DFT results

CuBa2LiP2 (space group P-6m2); DFT (PBEsol); lowest zone-center optical phonon frequency (negative if imaginary) 67.25 1/cm; isotropic average of the lattice thermal conductivity tensor at 300 K 2.062 W m⁻¹ K⁻¹; κ_L perpendicular to c at 300 K 1.968 W m⁻¹ K⁻¹; c-axis lattice thermal conductivity at 300 K 2.251 W m⁻¹ K⁻¹; mean phonon thermal conductivity κ_ph at 300 K, excluding phonon-isotope scattering 2.085 W m⁻¹ K⁻¹
AlPt2Nb (space group P4/mmm); AM05; lowest zone-center optical phonon frequency (negative if imaginary) 88.38 1/cm
Ba2GeO4 (space group Fddd); SevenNet-l3i5 (machine-learned potential); lowest zone-center optical phonon frequency (negative if imaginary) 48.10 1/cm
CdMg2O3 (space group P-3m1), biaxial ε_∥ = +0.8%, (10-10) plane; DFT (r2SCAN); lowest zone-center optical phonon frequency (negative if imaginary) 128.2 1/cm; isotropic average of the lattice thermal conductivity tensor at 300 K 9.653 W m⁻¹ K⁻¹; κ_L perpendicular to c at 300 K 10.81 W m⁻¹ K⁻¹; mean phonon thermal conductivity κ_ph at 300 K, excluding phonon-isotope scattering 9.946 W m⁻¹ K⁻¹
TiZrTe4 (space group P2/m), +2.4% biaxial (100) strain at constant perpendicular cell length; HSE06+D3(BJ); lowest zone-center optical phonon frequency (negative if imaginary) 64.25 1/cm
NiFe2Mn (space group R-3m); MACE-MPA-0 (machine-learned potential); lowest zone-center optical phonon frequency (negative if imaginary) 81.21 1/cm
CuAuCa2P2 (space group P-6m2), biaxial ε_∥ = -1%, (10-10) plane; hybrid DFT (HSE06); lowest zone-center optical phonon frequency (negative if imaginary) 76.87 1/cm
YIr2Sn (space group I4/mmm); MACE-MPA-0 (machine-learned potential); lowest zone-center optical phonon frequency (negative if imaginary) 97.30 1/cm